Calculations on dinickel silicide (Ni2Si) (No. 62) (0.2 at.% Si-rich) with r²SCAN + transition-state theory with r²SCAN vibrations (remark: this method missed its lab check on diffusion in compounds; a lower path may exist) yield an Arrhenius activation energy of the c-axis mass-transport diffusion coefficient of Ni (not the tracer coefficient) at 300 °C of 1.15 eV, a base-10 logarithm of the net-transport diffusion coefficient of nickel along [001], as distinct from its tracer value, in cm²/s at 100 °C of -19.5, a base-10 logarithm of the net-transport diffusion coefficient of nickel along [001], as distinct from its tracer value, in cm²/s at 300 °C of -13.9, a base-10 logarithm of the net-transport diffusion coefficient of nickel along [001], as distinct from its tracer value, in cm²/s at 400 °C of -12.4, a pre-exponential factor of the net-transport (non-tracer) diffusion coefficient of Ni along the c axis of 0.0001 cm²/s and a Va of D_Ni parallel to the c-axis (net-transport diffusivity, not tracer) of 0.37 atomic volumes.
Calculations on nickel monosilicide (NiSi) (No. 62) (0.2 at.% Si-rich) with RPBE + transition-state theory with r²SCAN vibrations (remark: the same calculation in r2SCAN missed its lab check on diffusion in compounds; a lower path may exist) yield a -d ln D/d(1/kBT) at 300 °C, D being the net-transport (not tracer) diffusivity of Ni along b of 1.85 eV, a base-10 logarithm of the net-transport diffusion coefficient of nickel along [010], as distinct from its tracer value, in cm²/s at 100 °C of -28.4, a base-10 logarithm of the net-transport diffusion coefficient of nickel along [010], as distinct from its tracer value, in cm²/s at 300 °C of -19.8 and a base-10 logarithm of the net-transport diffusion coefficient of nickel along [010], as distinct from its tracer value, in cm²/s at 400 °C of -17.4.